DFT results

Formula	Symmetry	System	Theory	Calculated band gap [eV]
γ-TiCu	#129	(100) face, 9.4 Å film	RPBE	0.00